[ωB97M-V//ωB97X-D3(BJ)] gas-phase dissociative ionization e⁻ + BMeCl → BMe⁺ + Cl + 2 e⁻ (remark: not checked against measurements): thermodynamic threshold (T = 0 K) = 12.78 eV
[r2SCAN-D4//ωB97X-D3(BJ)] the gas-phase dissociative ionization e⁻ + W(CO)5(CNMe) → W(CO)5⁺ + CNMe + 2 e⁻, CNMe: methyl isocyanide (remark: not checked against measurements): thermodynamic threshold (T = 0 K) = 10.79 eV
[B2GP-PLYP-D3(BJ)//ωB97X-D3(BJ)] gas-phase dissociative ionization e⁻ + ZnCl(iPr-amd) → ZnCl⁺ + iPr-amd + 2 e⁻, iPr-amd: N,N'-diisopropylacetamidinato (remark: not checked against measurements): thermodynamic threshold (T = 0 K) = 12.87 eV
[PBE0-D3(BJ)//ωB97X-D3(BJ)] gas-phase dissociative electron attachment e⁻ + SeMeCl → SeMe⁻ + Cl (remark: not checked against measurements): thermodynamic threshold (T = 0 K) = 1.02 eV
[PBE0-D3(BJ)//ωB97X-D3(BJ)] reaction Al(CF3)2(g) + e⁻ → Al(CF3)⁺(g) + CF3(g) + 2e⁻ (remark: not checked against measurements): thermodynamic threshold (T = 0 K) = 10.12 eV
[PBE0-D3(BJ)//ωB97X-D3(BJ)] the gas-phase ion-pair formation e⁻ + Te(NH2)(NEtMe) → Te(NEtMe)⁺ + NH2⁻ + e⁻ (remark: not checked against measurements; a ground state's spin is unsure): thermodynamic threshold (T = 0 K) = 8.95 eV
[PBE0-D3(BJ)//ωB97X-D3(BJ)] the gas-phase ion-pair formation e⁻ + SO3 → SO2⁺ + O⁻ + e⁻ (remark: not checked against measurements): thermodynamic threshold (T = 0 K) = 14.41 eV
[ωB97M-V//ωB97X-D3(BJ)] electron-impact cracking of SnF2(OH)2 gas to SnF(OH)2⁺ + F + 2e⁻ (remark: not checked against measurements): thermodynamic threshold (T = 0 K) = 13.40 eV
[ωB97M-V//ωB97X-D3(BJ)] the gas-phase ion-pair formation e⁻ + ScCl3(OMe2) → ScCl2(OMe2)⁺ + Cl⁻ + e⁻ (remark: not checked against measurements): thermodynamic threshold (T = 0 K) = 7.64 eV
[ωB97M-V//ωB97X-D3(BJ)] the gas-phase ion-pair formation e⁻ + GeH3Et → GeH2Et⁺ + H⁻ + e⁻ (remark: not checked against measurements): thermodynamic threshold (T = 0 K) = 9.92 eV
[r2SCAN-D4//ωB97X-D3(BJ)] the gas-phase dissociative ionization e⁻ + c-C4F7 → c-C4F6⁺ + F + 2 e⁻, parent molecule: heptafluorocyclobutyl radical (remark: not checked against measurements): thermodynamic threshold (T = 0 K) = 13.21 eV
[r2SCAN-D4//ωB97X-D3(BJ)] gas-phase dissociative electron attachment e⁻ + GaMe2(SiCl3) → GaMe2 + SiCl3⁻ (remark: not checked against measurements): thermodynamic threshold (T = 0 K) = 0.22 eV
[B2GP-PLYP-D3(BJ)//ωB97X-D3(BJ)] reaction CuHF(g) + e⁻ → CuF(g) + H⁻(g) (remark: not checked against measurements): thermodynamic threshold (T = 0 K) = 0.79 eV
[B2GP-PLYP-D3(BJ)//ωB97X-D3(BJ)] polar dissociation of an isolated WCl4(NH2) molecule to WCl3(NH2)⁺ and Cl⁻ by electron impact (remark: not checked against measurements): thermodynamic threshold (T = 0 K) = 7.18 eV
[B2GP-PLYP-D3(BJ)//ωB97X-D3(BJ)] the gas-phase dissociative ionization e⁻ + PO(OMe) → P(OMe) + O⁺ + 2 e⁻ (remark: not checked against measurements): thermodynamic threshold (T = 0 K) = 20.68 eV
[PBE0-D3(BJ)//ωB97X-D3(BJ)] gas-phase DEA channel HfCl(OH)3 + e⁻ → HfCl(OH)2⁻ + OH (remark: not checked against measurements): thermodynamic threshold (T = 0 K) = 4.83 eV